r2SCAN with HSE06 band edges predicts that Ti_Ta in aluminum tantalate (Pbcn, no. 60) (remark: further charges may be stable) has a number of unpaired electrons in the 0 charge state of 1, a number of unpaired electrons in the -1 charge state of 0.00 and a number of unpaired electrons in the -2 charge state of 1.

r2SCAN with HSE06 band edges gives As_Se in Be₂TeSe (I-42d, no. 122) a number of unpaired electrons in the 0 charge state of 1 and a number of unpaired electrons in the -1 charge state of 0.00.

r2SCAN with HSE06 band edges gives Siᵢ in barium tetragermanate-type BaSi₄O₉ (P321, no. 150) a number of unpaired electrons in the +4 charge state of 0.00, a number of unpaired electrons in the +3 charge state of 1, a number of unpaired electrons in the +2 charge state of 0.00, a number of unpaired electrons in the 0 charge state of 0.00, a number of unpaired electrons in the -1 charge state of 1 and a number of unpaired electrons in the -2 charge state of 0.00.

r2SCAN+rVV10 with HSE06 band edges predicts that C_N in hexagonal boron nitride (remark: further charges may be stable; The perfect crystal gains by a distortion that a defect or a carrier set off in another calculation, so it is probably unstable at 0 K, and these numbers are for the undistorted form) has a number of unpaired electrons in the 0 charge state of 1 and a number of unpaired electrons in the -1 charge state of 0.00.

r2SCAN with HSE06 band edges predicts that Nb_As in NbO₅As (P4/n, no. 85) has a number of unpaired electrons in the +3 charge state of 1, a number of unpaired electrons in the +2 charge state of 0.00 and a number of unpaired electrons in the 0 charge state of 0.00.

r2SCAN with HSE06 band edges predicts that Al_Hf in hafnium titanate (P2/c, no. 13) (remark: further charges may be stable) has a number of unpaired electrons in the 0 charge state of 1 and a number of unpaired electrons in the -1 charge state of 0.00.

r2SCAN with HSE06 band edges predicts that S on O's site in TlHCO2 (Pnna) (remark: further charges may be stable) has a number of unpaired electrons in the +1 charge state of 1 and a number of unpaired electrons in the 0 charge state of 0.00.

r2SCAN with HSE06 band edges predicts that Hᵢ in calcium oxalate (Pmna, no. 53) has a number of unpaired electrons in the +1 charge state of 0.00, a number of unpaired electrons in the 0 charge state of 1 and a number of unpaired electrons in the -1 charge state of 0.00.

r2SCAN with HSE06 band edges predicts that Liᵢ in cotunnite-type calcium fluoride (remark: further charges may be stable) has a number of unpaired electrons in the +1 charge state of 0.00 and a number of unpaired electrons in the 0 charge state of 1.

r2SCAN+rVV10 with HSE06 band edges gives N_Se in HfBa₂Se₂S₂ (I4/mmm, no. 139) (remark: further charges may be stable) a number of unpaired electrons in the 0 charge state of 1 and a number of unpaired electrons in the -1 charge state of 0.00.

r2SCAN with HSE06 band edges gives La_Sr in CaSrNF (R3m, no. 160) (remark: further charges may be stable) a number of unpaired electrons in the +1 charge state of 0.00 and a number of unpaired electrons in the 0 charge state of 1.

r2SCAN with HSE06 band edges gives K vacancy in KNa2P3O9 (P-1) (remark: further charges may be stable) a number of unpaired electrons in the 0 charge state of 1 and a number of unpaired electrons in the -1 charge state of 0.00.